Formula; Space group; Theory; Calculated band gap by HISS [eV]; Calculated excess of the least direct gap over the band gap by HISS [eV]
trigonal YCu3Sc2S6; P31m, #157; HISS; 2.52; 0.70
chalcopyrite BeSiAs2; -; HISS; 1.95; 0.00
tetragonal ZnAl2SiN4; I-4, #82; HISS; 5.42; 0.17
rhombohedral ordered Ga0.5Al0.5N; R3m, #160; HISS; 4.91; 0.00